Computed values

| Compound | System | Theory | Remark | Result |
|---|---|---|---|---|
| 2H-WSe2 (P63/mmc) with N on 1.56% of the Se sites (5.0×10²⁰ cm⁻³) | bulk layered crystal, periodic array of neutral dopants, at the undoped r2SCAN+rVV10 lattice, no spin-orbit coupling | LAK on r2SCAN+rVV10 geometries | not checked against measurements; its carriers are neither clearly free nor bound | energy of the conduction valley at 0.25 of the way from K to H relative to the band edge (undoped host) 0.263 eV; change on doping in the energy of the conduction valley at 0.25 of the way from K to H relative to the band edge -0.084 eV; depth of the valence valley at K below the valence band edge (undoped host) 0.222 eV |
| 2H-MoSe2 (P63/mmc) with 6.25% of the Se atoms replaced by As (2.0×10²¹ cm⁻³) | bulk layered crystal, periodic array of neutral dopants, at the undoped r2SCAN+rVV10 lattice, no spin-orbit coupling | TASK on r2SCAN+rVV10 geometries | not checked against measurements | energy of the conduction valley at 0.25 of the way from K to H relative to the band edge (undoped host) 0.032 eV; change on doping in the energy of the conduction valley at 0.25 of the way from K to H relative to the band edge 0.016 eV; depth of the valence valley at K below the valence band edge (undoped host) 0.330 eV; change on doping in the depth of the valence valley at K below the valence band edge 0.188 eV |
| 2H-WS2 (P63/mmc) with As on 2.08% of the S sites (7.7×10²⁰ cm⁻³) | bulk layered crystal, periodic array of neutral dopants, at the undoped r2SCAN+rVV10 lattice, no spin-orbit coupling | LAK on r2SCAN+rVV10 geometries | not checked against measurements | energy of the conduction valley at 0.25 of the way from K to H relative to the band edge (undoped host) 0.163 eV; change on doping in the energy of the conduction valley at 0.25 of the way from K to H relative to the band edge 0.023 eV |
| 2H-WSe2 (P63/mmc) with Ta on 3.12% of the W sites (5.0×10²⁰ cm⁻³) | bulk layered crystal, periodic array of neutral dopants, at the undoped r2SCAN+rVV10 lattice, no spin-orbit coupling | TASK on r2SCAN+rVV10 geometries | not checked against measurements | energy of the conduction valley at 0.25 of the way from K to H relative to the band edge (undoped host) 0.096 eV; change on doping in the energy of the conduction valley at 0.25 of the way from K to H relative to the band edge 0.016 eV; depth of the valence valley at K below the valence band edge (undoped host) 0.222 eV; change on doping in the depth of the valence valley at K below the valence band edge -0.040 eV |
| 2H-MoSe2:Ta (P63/mmc, [Ta] = 5.0×10²⁰ cm⁻³, 3.12% of Mo sites) | bulk layered crystal, periodic array of neutral dopants, at the undoped r2SCAN+rVV10 lattice, no spin-orbit coupling | LAK on r2SCAN+rVV10 geometries | not checked against measurements | energy of the conduction valley at 0.25 of the way from K to H relative to the band edge (undoped host) 0.172 eV; change on doping in the energy of the conduction valley at 0.25 of the way from K to H relative to the band edge 0.002 eV; depth of the valence valley at K below the valence band edge (undoped host) 0.315 eV; change on doping in the depth of the valence valley at K below the valence band edge -0.055 eV |